DFT results

[r2SCAN] Y₂IrAl₇Ge₄ [P4̄2₁m]: nearest neighbours (Al–Ge) = 2.47 Å, nearest neighbours (Ir–Al) = 2.49 Å, nearest neighbours (Y–Ge) = 3.08 Å